Computed values

RPBE//r²SCAN+rVV10 run on hydroxylated α-cristobalite SiO2(101) (single silanols, 4.9 OH/nm²), reaction Zn-O-H* + LaCp3 → Zn-O-La(C5H5)2* + CpH (next cycle's ligand exchange; following O-H* + ZnMe2 → O-ZnMe* + CH4 and then O-ZnMe* + H2O → O-Zn(OH)* + CH4; the grafted Zn is bonded to one O and one OH of the surface), A_cell = 1.63 nm² (remark: r2SCAN+rVV10 missed its lab check on barriers; other bonds change too) finished: reaction barrier with respect to the adsorbed initial state = 0.29 eV, TS energy relative to isolated reactants = 0.48 eV, activation barrier for the reverse reaction, starting from the adsorbed products = 0.68 eV, effective barrier with desorption included (largest climb from any state to a later one along the reaction path) = 0.48 eV
r²SCAN+rVV10 run on Ge(100)-(2×1), with one H on each dimer atom, etch step (*Ge)2Ge(OH)2 + H2O(g) + NH3(g) → (*Ge)Ge(OH)3 + *GeH + NH3(g) (H2O breaking the Ge-Ge back bond, with NH3 as the proton's relay; once the site has reacted with 1 H2O), 1.28 nm² cell (remark: this method missed its lab check on barriers; a barrierless path may exist; a higher saddle may lie on the way; the saddle covers only a later part of the step) finished: activation energy E_a with respect to the adsorbed reactant state = 1.59 eV, TS energy relative to isolated reactants = 0.55 eV